Crystal  Symmetry  System  Functional  Remark  Result
TlAlPAs  No. 156  keeping the InAlPAs lattice  PBE+D3  -  shear modulus (Hill average) 28.24 GPa; Young's modulus (Hill average) 74.43 GPa; elastic constant C11 106.1 GPa; elastic constant C12 51.39 GPa; elastic constant C13 39.91 GPa; elastic constant C33 139.6 GPa
MgCu2Zn3O6  No. 146  -  SevenNet-l3i5 (machine-learned potential)  -  shear modulus (Hill average) 20.70 GPa; Young's modulus (Hill average) 58.57 GPa; elastic constant C11 149.6 GPa; elastic constant C12 114.3 GPa; elastic constant C13 92.95 GPa; elastic constant C33 135.8 GPa
BaSrRu2O6  Imm2  -  SevenNet-0 (machine-learned potential)  -  shear modulus (Hill average) 33.70 GPa; Young's modulus (Hill average) 93.75 GPa
AgFeGa4Se8  No. 5  -  PET-OMat-S (machine-learned potential)  -  shear modulus (Hill average) 18.48 GPa; Young's modulus (Hill average) 46.83 GPa; Poisson's ratio (Hill average) 0.267; longitudinal speed of sound in a polycrystal 3.399 km/s; transverse speed of sound in a polycrystal 1.917 km/s; elastic Debye temperature 216.2 K
LaAl3O6  No. 146  -  DFT (PBE)  -  shear modulus (Hill average) 96.43 GPa; Young's modulus (Hill average) 245.4 GPa; elastic constant C11 352.1 GPa; elastic constant C12 125.8 GPa; elastic constant C13 84.30 GPa
NiCu2Al5  No. 25  -  EAM (force field)  doubtful: it relaxed to a cell whose proportions differ from the given one's by over 8%  shear modulus (Hill average) 32.14 GPa; Young's modulus (Hill average) 86.63 GPa
YAlN2  No. 156  -  PET-OMAD-S (machine-learned potential)  -  shear modulus (Hill average) 28.29 GPa; Young's modulus (Hill average) 79.28 GPa; elastic constant C11 191.8 GPa; elastic constant C12 89.74 GPa; elastic constant C13 111.7 GPa; elastic constant C33 194.7 GPa
Al4InN5  R-3m  -  PET-OMat-S (machine-learned potential)  -  shear modulus (Hill average) 155.9 GPa; Young's modulus (Hill average) 377.7 GPa; elastic constant C11 469.4 GPa; elastic constant C12 141.4 GPa; elastic constant C13 58.81 GPa; elastic constant C33 508.2 GPa